DFT results

orthorhombic Co4GeSi (Pna21); DFT (PBEsol); bulk elastic modulus: 230 GPa
tetragonal Ti2Co2In (P4/mbm), (1 0 0) surface plane; DFT (r2SCAN); WF: 3.87 eV